Computed values

Q: What does PBE give for an AlB2-type CrB2(11-20) slab (P6/mmm, hexagonal) (7.4 Å film)?
A: The density of states within about 0.2 eV of the Fermi level is 0.585 states/eV per atom, the spin polarisation near the Fermi level is -10.18 % and the largest spin moment on one atom is 0.611 μB.

Task: estimate the PBE+D3(BJ) result for a 2D sheet of ordered GaSe0.25S0.75 (Cm, monoclinic) (2 layers).
Answer: cleavage energy 0.30 J/m2